{"compound": "La2ZnRhO6", "space_group": "P21/c", "system": "neutral Zn vacancy, Zn-rich", "method": "r2SCAN", "formation energy before relaxation [eV]": 4.67, "ΔM_tot [Bohr magnetons]": 2}
{"compound": "Ti0.75Mg0.25B2", "space_group": "P6/mmm", "system": "random substitutional alloy", "method": "r2SCAN", "mixing energy per atom (ΔE_mix) [meV per atom]": 42.8, "interaction parameter Ω [eV per shared site]": 0.685, "mass density [g cm⁻³]": 4.03, "relative volume deviation from Vegard's law [%]": -0.4}
{"compound": "bixbyite In2O3", "space_group": "Ia-3", "system": "C on O's site next to Ge on In's site", "method": "HSE06", "remark": "at or just beyond a band edge in HSE06", "(3+/0) transition level above the valence band [eV]": 2.71, "(3+/0) transition level below the conduction band [eV]": -0.11}
{"compound": "cubic AlN", "space_group": "F-43m", "system": "Mg dopant on an Al site", "method": "r2SCAN with HSE06 band edges", "remark": "further charges may be stable", "zero-phonon line for electron capture in charge state 0 [eV]": 3.25, "relaxation energy E_rel (electron capture, initial charge 0) [eV]": 0.66, "mean energy of the phonons coupled to electron capture by a center of charge 0 [meV]": 77, "lower limit of the Huang-Rhys parameter for electron capture at q = 0": 8.5, "classical ΔEb for nonradiative electron capture at charge 0 [eV]": 2.56, "peak emission energy Eem for electron capture at charge 0 (if radiative) [eV]": 2.59}
{"compound": "monoclinic ruthenium silicide RuSi", "space_group": "C2/m", "system": "(001) facet, terminated by Si over Ru", "method": "r2SCAN", "workfunction [eV]": 5.19}
{"compound": "trigonal TiScSbO6", "space_group": "P-31c", "system": "vacant Sb site", "method": "HSE06", "(2−/3−) triple acceptor level above the valence band [eV]": 2.16, "(2−/3−) triple acceptor level below the conduction band [eV]": 2.27, "(3−/5−) transition level above the valence band [eV]": 2.37, "(3−/5−) transition level below the conduction band [eV]": 2.07}
{"compound": "monoclinic TeO2", "space_group": "C2/c", "system": "Cl dopant on an O site, at the allowed chemical potentials that minimize its formation energy", "method": "r2SCAN+rVV10 with HSE06 band edges", "remark": "further charges may be stable", "formation energy in the +1 charge state with the Fermi level at the valence band maximum [eV]": 0.00, "formation energy in the 0 charge state with the Fermi level at the valence band maximum [eV]": 2.32, "formation energy in the -1 charge state with the Fermi level at the valence band maximum [eV]": 4.60}
{"compound": "Bi2TeS2", "space_group": "R3m", "system": "Te on S's site, site 3a at 0 0 0.83", "method": "r2SCAN+rVV10 with HSE06 band edges", "(2+/0) transition level above the valence band [eV]": 0.23, "(2+/0) transition level below the conduction band [eV]": 0.92}
{"compound": "orthorhombic GaCuSeS", "space_group": "I2_12_12_1", "system": "vacant Ga site, at the allowed chemical potentials that minimize its formation energy", "method": "r2SCAN with HSE06 band edges", "remark": "further charges may be stable", "formation energy in the 0 charge state with the Fermi level at the valence band maximum [eV]": 2.85, "formation energy in the -2 charge state with the Fermi level at the valence band maximum [eV]": 3.42, "formation energy in the -3 charge state with the Fermi level at the valence band maximum [eV]": 4.29}
{"compound": "monoclinic hafnium zirconium oxide HfZrO4", "space_group": "Pc", "system": "Al dopant on a Zr site paired with a Sc dopant on a Hf site, compositionally ordered alloy", "method": "HSE06", "remark": "the host may rearrange around Al_Zr–Sc_Hf(0); Al_Zr–Sc_Hf can rearrange into a lower defect", "complex binding energy for neutral pair from neutral constituents (energy released on pairing) [eV]": 1.20}
{"compound": "triclinic Fe7Al12 intermetallic", "space_group": "P-1", "system": "neutral vacant Fe site, Fe-rich chemical potentials, position 2i, (x, y, z) = (0.25, 0.52, 0.59)", "method": "r2SCAN", "formation energy before relaxation [eV]": 1.49, "ΔM_tot [Bohr magnetons]": 3.2}
{"compound": "tetragonal La4Si2O7Se3", "space_group": "I4_1/amd", "system": "neutral vacant La site, 16h position, fractional coordinates 0, 0.01, 0.33, under lanthanum-rich conditions", "method": "r2SCAN", "E_form [eV]": 9.03}
{"compound": "monoclinic calcium bismuth gallium oxide Ca2BiGaO6", "space_group": "P2_1/c", "system": "Si dopant on a Ga site", "method": "DD-RSH-CAM", "remark": "further charges may be stable", "(1+/0) donor level above the valence band [eV]": 3.59, "(1+/0) donor level below the conduction band [eV]": 0.02}
{"compound": "tetragonal indium oxide InO", "space_group": "I4/mmm", "system": "vacant O site", "method": "r2SCAN with HSE06 band edges", "remark": "further charges may be stable", "(2+/0) transition level above the valence band [eV]": 1.36, "(2+/0) transition level below the conduction band [eV]": 0.27}
{"compound": "monoclinic BeSiAsP", "space_group": "Cc", "method": "r2SCAN", "formation energy per atom [eV atom⁻¹]": -0.37}
{"compound": "trigonal titanium tin oxide Ti2SnO6", "space_group": "P-31m", "system": "vacant Ti site", "method": "r2SCAN with HSE06 band edges", "remark": "further charges may be stable", "(2+/1+) double donor level above the valence band [eV]": 0.05, "(2+/1+) double donor level below the conduction band [eV]": 3.43, "(1+/0) donor level above the valence band [eV]": 1.36, "(1+/0) donor level below the conduction band [eV]": 2.11, "(0/2−) transition level above the valence band [eV]": 1.40, "(0/2−) transition level below the conduction band [eV]": 2.07}
{"compound": "Cu2GaF6", "space_group": "Pnnm", "system": "(101) surface, ending in F over CuF", "method": "r2SCAN", "local magnetic moment of the topmost Cu atoms [Bohr magnetons]": 0.42}
{"compound": "triclinic yttrium niobium oxide Y3NbO7", "space_group": "P-1", "system": "(102) facet, terminated by O over O and O, from the bulk band edges", "method": "r2SCAN", "IP [eV]": 6.74}
{"compound": "tetragonal strontium manganese fluoride SrMnF4", "space_group": "I4_1/a", "system": "(001) facet, terminated by 2 F over SrMn", "method": "r2SCAN+U", "offset of occupied surface levels above the VB edge [eV]": 0.48, "direction-averaged surface stress (tensile positive) [N/m]": 0.3}
{"compound": "rhombohedral Cr2S3O12", "space_group": "R-3", "system": "(0001) facet, terminated by Cr over 3 O", "method": "r2SCAN+U", "offset of occupied surface levels above the VB edge [eV]": 0.12, "lowest empty surface level below the bottom of the conduction band [eV]": 1.33, "direction-averaged surface stress (tensile positive) [N/m]": -0.4}
{"compound": "brookite TiO2", "space_group": "Pbca", "system": "(021) facet, terminated by 2 O over Ti2O, from the bulk band edges", "method": "r2SCAN", "EA [eV]": 4.92, "measured": "TiO2 (phase not stated): electron affinity 3.9 eV"}
{"compound": "triclinic KPrS2O8", "space_group": "P-1", "system": "neutral vacant O site, O-rich chemical potentials, position 2i, (x, y, z) = (0.17, 0.88, 0.1)", "method": "r2SCAN", "formation energy before relaxation [eV]": 3.43, "ΔM_tot (excluding 4f moments) [Bohr magnetons]": 0.0}
{"compound": "tetragonal holmium manganese germanide HoMn2Ge2", "space_group": "I4/mmm", "system": "(001) facet, terminated by half a layer of Ho over Ge and 2 Mn", "method": "r2SCAN", "surface energy [J/m^2]": 1.23}
{"compound": "tetragonal Sn8Ba13Si6As22", "space_group": "I-42m", "system": "As on the Si site, 4d site at (0, 0.5, 0.25)", "method": "r2SCAN+rVV10 with HSE06 band edges", "spectral width of the emission at room temperature (h⁺ capture, initial q = 0) [eV]": 0.23}
{"compound": "monoclinic CdAg2SiTe2Se2", "space_group": "C2", "system": "Fe dopant on a Cd site", "method": "r2SCAN+rVV10 with HSE06 band edges", "(1+/0) donor level above the valence band [eV]": 0.16, "(1+/0) donor level below the conduction band [eV]": 1.17}
{"compound": "Cs2PaF7", "space_group": "C2/c", "system": "(20-1) surface, ending in F over F, from the bulk band edges", "method": "HSE06", "IP [eV]": 9.70}
{"compound": "BaMg2Sb2", "space_group": "P-3m1", "method": "r2SCAN+rVV10", "calculated lowest direct energy gap with spin–orbit effects [eV]": 1.77}
{"compound": "monoclinic K2H6TeO10Se", "space_group": "C2/c", "system": "(10-1) facet, terminated by K over H, from the bulk band edges", "method": "r2SCAN", "IP [eV]": 6.45}
{"compound": "B-Ta2O5", "system": "Si in an interstitial position", "method": "HSE06", "spectral width of the emission at room temperature (h⁺ capture, initial q = +3) [eV]": 0.70}
{"compound": "tetragonal calcium zinc fluoride CaZnF4", "space_group": "I4_1/a", "system": "Zn on the Ca site", "method": "r2SCAN with HSE06 band edges", "remark": "further charges may be stable", "emission linewidth at room temperature for electron capture by the +1 charge state [eV]": 1.00}
{"compound": "4H-SiC", "space_group": "P63mc", "system": "Cl on C's site next to interstitial F", "method": "HSE06", "remark": "at or just beyond a band edge in HSE06", "(1−/2−) double acceptor level above the valence band [eV]": 3.19, "(1−/2−) double acceptor level below the conduction band [eV]": -0.05}
{"compound": "monoclinic bismuth selenide Bi2Se3", "space_group": "C2/m", "system": "Br dopant on a Se site, crystallographic site 4i, (x, y, z) = (0.43, 0, 0.14)", "method": "HSE06", "(1+/0) donor level above the valence band [eV]": 0.84, "(1+/0) donor level below the conduction band [eV]": 0.00}